DFT results

[r2SCAN] ordered AgIn0.5Ga0.5TeSe (Pc, no. 7): crystallographic density D_x = 5.75 g/cc, energy relative to competing phases = 18 meV/atom, cohesive energy (E_coh) = 3.01 eV/atom
[r2SCAN] AgAl5 (P63/mmc, no. 194): spectral width of the hyperbolic region = 0.00 eV, C* value in CIELAB colour space = 0.0, L* = 95, CIELAB a* = 0.00, color coordinate b* = 0.0, lowest plasma energy E_p over electric-field directions = 7.60 eV
[HSE06, with r²SCAN's spin-orbit correction] HgGe2O5 (Pbam, no. 55), wavelength: 355, thickness: 2000, diameter: 80, bias: 5, gap: HSE06, bands: semilocal, hole mobility: 12.3 (remark: with an input set by hand): calculated photodiode E_g = 2.29 eV
[r²SCAN+U] CsRbTi4V6O24 (R-3): magnetic moment per atom = 0.00 μB/atom
[r2SCAN] lead bromochloride (Pnma, no. 62) (remark: without LO-TO splitting): ω_max(Γ) = 192 cm⁻¹
[r2SCAN] Cd2In3 (I-43d, no. 220): spectral width of the hyperbolic region = 0.00 eV, C* value in CIELAB colour space = 1, L* = 94, CIELAB a* = 0.00, color coordinate b* = 1, lowest plasma energy E_p over electric-field directions = 4.35 eV
[r²SCAN+rVV10] PbSnS2 (Pmc21): crystallographic density D_x = 6.42 g/cc, energy relative to competing phases = -2 meV/atom, cohesive energy (E_coh) = 3.78 eV/atom [measured: PbSnS2 (teallite, Pnma): density = 6.36 g/cm³]
[r2SCAN] ordered PbHf0.5Ti0.5O3 (P4mm, no. 99): magnetic moment per atom = 0.00 μB/atom
[HSE06] NaHf(CN2)N (Cmme, no. 67): calculated VBM–CBM gap = 2.61 eV
[r2SCAN] Ta3Zn2InC (Fd-3m): average volume per atom = 15.1 A^3/atom
[Boltzmann equation in r²SCAN+U] Ge2WO6 (P42/mnm, no. 136), temperature: 300: mean phonon Γ/ω at room temperature (r2SCAN+U BTE) = 1.35 %, proportion of κ_lat due to intermode phonon tunnelling at room temperature (Boltzmann transport, r²SCAN+U) = 3.51 %
[r2SCAN] copper thiophosphate (I-42m, no. 121): rigidity modulus = 37 GPa, elastic modulus (E) = 99 GPa
[PBEsol] BaPd3Ge2 (P6/mmm, no. 191): crystallographic density D_x = 8.67 g/cc, energy relative to competing phases = 55 meV/atom, density of states at the Fermi level = 0.73 per eV per atom
[HSE06] CuAl2Si2As5 (P1, no. 1), temperature: 300: maximum directional lattice thermal conductivity κ_lat at room temperature (BTE with HSE06 force constants) = 22.56 W/(m K), average lattice thermal conductivity without isotope scattering at room temperature from the Boltzmann transport equation using HSE06 = 22.12 W/(m K), 4ph share of the total scattering rate of heat-carrying phonons at room temperature (HSE06 phonon BTE) = 9.9 %, phonon MFP at 50% of cumulative κ_L at room temperature from the HSE06 Boltzmann transport equation = 360.4 nm, BTE-calculated a-axis lattice thermal conductivity κ_L at room temperature at the HSE06 level = 21.87 W/(m K), lattice contribution to the thermal conductivity along b at room temperature (Boltzmann transport, HSE06 hybrid functional) = 22.34 W/(m K)
[PBEsol] Zr2B2N (R-3m): formation energy = -1.37 eV/atom
[r2SCAN] Ta2IrB2 (P4/mbm, no. 127): crystallographic density D_x = 16.03 g/cc, energy relative to competing phases = 59 meV/atom, cohesive energy (E_coh) = 7.85 eV/atom, density of states at the Fermi level = 0.54 per eV per atom
[r2SCAN] CrZrV2O6 (R3, no. 146), temperature: 300: r2SCAN BTE 4ph share of heat-carrying phonon scattering at room temperature = 2.4 %, cutoff MFP giving half of the total lattice thermal conductivity at room temperature by the BTE with the r2SCAN meta-GGA = 97.0 nm
[HSE06] SrCa2Co3N3 (Cmmm), carriers: electrons (remark: without spin-orbit coupling): smallest vertical energy difference, up to 5 eV, between the electron band and the next band near the conduction band edge in HSE06 = 0.03 eV
[Boltzmann equation in PET-MAD, on a structure that the potential relaxed and DFT didn't] CsKTiMoN4 (P213), temperature: 300: relative coherence contribution to the lattice thermal conductivity at room temperature (BTE, machine-learned potential) = 41.55 %, four-phonon scattering fraction for heat-carrying phonons at room temperature (BTE, MLIP) = 11.8 %, thermal-conductivity-weighted median phonon mean free path at room temperature from the BTE with a machine-learning interatomic potential = 5.0 nm, MLIP lattice thermal conductivity in the a direction at room temperature from the phonon BTE = 1.55 W/(m K), lattice thermal conductivity along the b axis at room temperature from the Boltzmann transport equation with a machine-learning potential = 1.55 W/(m K), c-axis phonon thermal conductivity κ_ph at room temperature (Boltzmann transport equation, MLFF) = 1.55 W/(m K)
[r²SCAN+U] MnFe2CrO6 (P1): rigidity modulus = 89 GPa, elastic modulus (E) = 235 GPa
[r²SCANh] Li2In2AlGe2As (Imm2): formation energy = -0.37 eV/atom
[r2SCAN] ordered Li2MgGa0.5Al0.5 (P-4m2, no. 115): average volume per atom = 17.6 A^3/atom
[r2SCAN] HgCdSi2As4 (I-4), (101) surface (remark: may be polar): surface energy σ = 0.68 J/m²
[PBEsol] RhGa6(100) slab (Ccce, no. 68): work function = 4.47 eV